DFT results

formula & symmetry & theory & remark & top optical phonon [cm⁻¹] \\
\hline
K3B6O10Br & No. 160 & r²SCAN & without LO-TO splitting & 1430 \\
Ba2CrO3F & No. 129 & r2SCAN+U & without LO-TO splitting & 609 \\
HfBeSi & No. 194 & r²SCAN & without LO-TO splitting & 692 \\
K(NH3)2NH2 & C2221 & r2SCAN+rVV10 & without LO-TO splitting & 3475 \\
Ta3Al2C & No. 213 & r²SCAN & without LO-TO splitting & 707 \\
Ca3Cr2Ti3O12 & No. 230 & r2SCAN+U & without LO-TO splitting & 858 \\
TaRu3 & No. 221 & r²SCAN & without LO-TO splitting & 203 \\
C5H8ClN3 & C2/m & r2SCAN+rVV10 & without LO-TO splitting & 3588 \\